crystal & space group & method & result \\
\hline
Sn4CdTe5 & #139 & PET-OMat-S (machine-learned potential) & stiffness matrix element C44 12.08 GPa; polycrystalline Poisson's ratio ν (Hill average) 0.282; longitudinal wave velocity of the polycrystalline aggregate 3.260 km s⁻¹; shear sound speed (polycrystalline) 1.795 km s⁻¹; θD^el 187.5 K \\
YZrBi & I4/mmm & SevenNet-0 (machine-learned potential) & stiffness matrix element C44 13.54 GPa; polycrystalline Poisson's ratio ν (Hill average) 0.386; longitudinal wave velocity of the polycrystalline aggregate 3.144 km s⁻¹; shear sound speed (polycrystalline) 1.355 km s⁻¹; θD^el 151.9 K \\
Co3Ni4 & I4/mmm & PET-OMat-S (machine-learned potential) & stiffness matrix element C44 136.4 GPa; polycrystalline Poisson's ratio ν (Hill average) 0.277 \\
MgCs2Br4 & #139 & MACE-MPA-0+D3(BJ) (machine-learned potential) & stiffness matrix element C44 4.50 GPa; maximum phonon frequency at Γ (simulation cell) 204.4 cm⁻¹; polycrystalline Poisson's ratio ν (Hill average) 0.302; longitudinal wave velocity of the polycrystalline aggregate 2.709 km s⁻¹; shear sound speed (polycrystalline) 1.442 km s⁻¹; θD^el 144.5 K \\
Ca3PClI2 & #123 & DFT-HSE06 & stiffness matrix element C44 15.81 GPa; polycrystalline Poisson's ratio ν (Hill average) 0.234; longitudinal wave velocity of the polycrystalline aggregate 4.455 km s⁻¹; shear sound speed (polycrystalline) 2.626 km s⁻¹; θD^el 274.1 K \\
Rb2AsOF5 & #107 & DFT-r2SCAN & stiffness matrix element C44 9.05 GPa; polycrystalline Poisson's ratio ν (Hill average) 0.323; longitudinal wave velocity of the polycrystalline aggregate 2.929 km s⁻¹; shear sound speed (polycrystalline) 1.497 km s⁻¹; θD^el 193.0 K \\
SnNiLa3 & #194 & MACE-MPA-0 (machine-learned potential) & stiffness matrix element C44 24.09 GPa; polycrystalline Poisson's ratio ν (Hill average) 0.280; longitudinal wave velocity of the polycrystalline aggregate 2.758 km s⁻¹; shear sound speed (polycrystalline) 1.524 km s⁻¹; θD^el 166.1 K \\
AlVSrS4 & #125 & PET-OMat-S (machine-learned potential) & stiffness matrix element C44 8.44 GPa; polycrystalline Poisson's ratio ν (Hill average) 0.321; longitudinal wave velocity of the polycrystalline aggregate 4.187 km s⁻¹; shear sound speed (polycrystalline) 2.150 km s⁻¹; θD^el 246.8 K \\
Hf3RhCo2Al3 & P-62m & SevenNet-0 (machine-learned potential) & stiffness matrix element C44 44.63 GPa; polycrystalline Poisson's ratio ν (Hill average) 0.394; longitudinal wave velocity of the polycrystalline aggregate 4.350 km s⁻¹; shear sound speed (polycrystalline) 1.819 km s⁻¹; θD^el 242.7 K \\
In2CuNi2 & #156 & SevenNet-0 (machine-learned potential) & stiffness matrix element C44 28.20 GPa; polycrystalline Poisson's ratio ν (Hill average) 0.387; longitudinal wave velocity of the polycrystalline aggregate 4.252 km s⁻¹; shear sound speed (polycrystalline) 1.824 km s⁻¹; θD^el 243.0 K \\
NbNi3 & P63/mmc & PET-OMat-S (machine-learned potential) & stiffness matrix element C44 68.48 GPa; polycrystalline Poisson's ratio ν (Hill average) 0.329; longitudinal wave velocity of the polycrystalline aggregate 5.995 km s⁻¹; shear sound speed (polycrystalline) 3.030 km s⁻¹; θD^el 437.4 K \\
ZnEuSbF & #129 & SevenNet-0 (machine-learned potential) & stiffness matrix element C44 13.02 GPa; polycrystalline Poisson's ratio ν (Hill average) 0.362; longitudinal wave velocity of the polycrystalline aggregate 3.216 km s⁻¹; shear sound speed (polycrystalline) 1.494 km s⁻¹; θD^el 180.1 K \\
AgHg3SbO6 & R-3c & DFT-PBEsol & stiffness matrix element C44 20.07 GPa; polycrystalline Poisson's ratio ν (Hill average) 0.321; longitudinal wave velocity of the polycrystalline aggregate 3.070 km s⁻¹; shear sound speed (polycrystalline) 1.577 km s⁻¹; θD^el 212.2 K \\
Ni9Y2Mg & #160 & SevenNet-0 (machine-learned potential) & stiffness matrix element C44 48.24 GPa; polycrystalline Poisson's ratio ν (Hill average) 0.336; longitudinal wave velocity of the polycrystalline aggregate 5.311 km s⁻¹; shear sound speed (polycrystalline) 2.642 km s⁻¹; θD^el 367.2 K \\
Ti2TaCu6 & P6/mmm & EAM (force field) & stiffness matrix element C44 28.05 GPa; polycrystalline Poisson's ratio ν (Hill average) 0.328; longitudinal wave velocity of the polycrystalline aggregate 4.570 km s⁻¹; shear sound speed (polycrystalline) 2.313 km s⁻¹; θD^el 321.1 K \\
Rb4STe & R-3m & DFT-r2SCAN & stiffness matrix element C44 6.89 GPa; polycrystalline Poisson's ratio ν (Hill average) 0.322; longitudinal wave velocity of the polycrystalline aggregate 2.719 km s⁻¹; shear sound speed (polycrystalline) 1.394 km s⁻¹; θD^el 130.3 K \\
Cs4KCuBi2 & R-3m & PET-OMat-S (machine-learned potential) & stiffness matrix element C44 3.55 GPa; maximum phonon frequency at Γ (simulation cell) 189.3 cm⁻¹; E_mix (ref. Cs5CuBi2 and K5CuBi2, both R-3m) 23.82 meV per atom; polycrystalline Poisson's ratio ν (Hill average) 0.357; longitudinal wave velocity of the polycrystalline aggregate 1.820 km s⁻¹; shear sound speed (polycrystalline) 0.858 km s⁻¹ \\
Ga4MgSr & #187 & PET-OMat-S (machine-learned potential) & stiffness matrix element C44 23.35 GPa; polycrystalline Poisson's ratio ν (Hill average) 0.329; longitudinal wave velocity of the polycrystalline aggregate 3.307 km s⁻¹; shear sound speed (polycrystalline) 1.671 km s⁻¹; θD^el 199.6 K \\
WTa2N3 & #187 & PET-OMat-S (machine-learned potential) & stiffness matrix element C44 162.5 GPa; polycrystalline Poisson's ratio ν (Hill average) 0.261; longitudinal wave velocity of the polycrystalline aggregate 6.328 km s⁻¹; shear sound speed (polycrystalline) 3.597 km s⁻¹; θD^el 538.9 K \\
EuHCl & #129 & DFT-PBEsol & stiffness matrix element C44 32.10 GPa; highest spin magnetic moment among all atomic sites 6.709 μB; polycrystalline Poisson's ratio ν (Hill average) 0.244; longitudinal wave velocity of the polycrystalline aggregate 3.842 km s⁻¹; shear sound speed (polycrystalline) 2.236 km s⁻¹; θD^el 284.8 K \\
Hg3CdSe3Te & #160 & PET-OMAD-S (machine-learned potential) & stiffness matrix element C44 11.06 GPa; polycrystalline Poisson's ratio ν (Hill average) 0.370; longitudinal wave velocity of the polycrystalline aggregate 2.954 km s⁻¹; shear sound speed (polycrystalline) 1.341 km s⁻¹; θD^el 144.8 K \\
Co4IrRu2 & #160 & MACE-MPA-0 (machine-learned potential) & stiffness matrix element C44 114.7 GPa; polycrystalline Poisson's ratio ν (Hill average) 0.268; longitudinal wave velocity of the polycrystalline aggregate 5.981 km s⁻¹; shear sound speed (polycrystalline) 3.369 km s⁻¹; θD^el 479.5 K \\
Cu5Au4Pt & #123 & PET-MAD-S 1.6 (machine-learned potential) & stiffness matrix element C44 63.26 GPa; polycrystalline Poisson's ratio ν (Hill average) 0.370; longitudinal wave velocity of the polycrystalline aggregate 3.608 km s⁻¹; shear sound speed (polycrystalline) 1.637 km s⁻¹; θD^el 225.7 K \\
MgKSbBr6 & #149 & PET-OMat-S (machine-learned potential) & stiffness matrix element C44 4.38 GPa; maximum phonon frequency at Γ (simulation cell) 233.7 cm⁻¹; polycrystalline Poisson's ratio ν (Hill average) 0.321; longitudinal wave velocity of the polycrystalline aggregate 2.370 km s⁻¹; shear sound speed (polycrystalline) 1.218 km s⁻¹; θD^el 122.4 K \\